crystal; space group; case; functional; on-site force constant (stiffest axis, with all other atoms held) [eV/Å²]; on-site force constant (middle axis, with all other atoms held) [eV/Å²]; on-site force constant (softest axis, with all other atoms held) [eV/Å²]
GaAs; -; Be-Se pair (Be_Ga–Se_As), charge 0, C3v symmetry, atom: the defect's Be, with 3 As and 1 Se as neighbours; r2SCAN meta-GGA; 7.40; 7.38; 4.21
4H-SiC; P6_3mc, #186; P-S pair (P_Si–S_C), 4H polytype, charge +1, Cs symmetry, atom: the defect's P, with 3 C and 3 Si as neighbours; r2SCAN meta-GGA; 32.4; 31.9; 15.3